Computed values

barium silver arsenide (BaAg2As2) (I4/mmm, no. 139) was studied in HSE06 hybrid DFT, where its calculated VBM–CBM gap equals 0.00 eV.